First-principles data

- TaCo3Zn2 (space group P4/mmm): DFT-LDA density of states within about 0.2 eV of the Fermi level 0.589 states/eV per atom, largest spin moment on one atom 0.001 μB
- VFeF6 (space group R-3): hybrid DFT (HSE06) net magnetic moment 0.38 μB/atom
- Al2InAs2Sb (space group Cm): DFT-LDA (remark: doubtful: the gap is so narrow that the bands may be inverted) mean electron effective mass 0.07 m_e
- Sr4SnTe5 (space group I4/mmm), +1.5% uniaxial strain along [001]: DFT (PBEsol) (remark: without LO-TO splitting) highest zone-center phonon frequency 132 cm-1
- ordered Zn0.2Hg0.8Se (space group I-4m2): PBEsol+D3(BJ) (remark: doubtful: it includes the strain energy of another functional's geometry) formation energy -0.23 eV/atom
- AuAgIr2Hf8 (space group I4/mmm): mBEEF formation energy -0.52 eV/atom
- Ca2YS3 (space group P-3m1): r²SCAN+D3(BJ) density of states within about 0.2 eV of the Fermi level 0.215 states/eV per atom
- ordered Ge0.25Si0.75 (space group P-3m1): PET-OMAD-S (machine-learned potential) shear modulus (Hill average) 47.97 GPa, Young's modulus (Hill average) 120.6 GPa, elastic constant C11 150.2 GPa, elastic constant C12 55.26 GPa, elastic constant C13 38.06 GPa, elastic constant C33 181.4 GPa